Calculated properties

compound  case  functional  d(Al_ads–Ni_surf), shortest [angstrom]  shortest adsorbate-surface Al-Al bond length [angstrom]  d(O_ads–Al_surf), shortest [angstrom]  longest carbon-carbon bond length in the adsorbate [angstrom]  length of the Al–O bond in the adsorbed state [angstrom]  length of the C–O bond in the adsorbed state [angstrom]
Al(dmap) adsorbed on Al/Ni-terminated NiAl(110) precovered with 3.2 Al(CH3) per nm²  0.94 nm² cell, dmap: 1-dimethylamino-2-propoxide  rev-vdW-DF2  2.36  2.70  2.02  1.52  1.86  1.44